Computed values

Crystal  Symmetry  Case  Method  Remark  Emission bandwidth at 0 K for electron capture by a center of charge +3 [eV]
monoclinic ZrO2  P21/c  As on O's site, on the O site with 3 Zr neighbours at a mean 2.09 Å, net spin 0 μB at charge +3 and 1 μB at charge +2, in a metastable form at charge +3  DFT-r2SCAN  it has rearranged away from the named sites; one charge is never the lowest (negative U); such values missed their lab check  0.43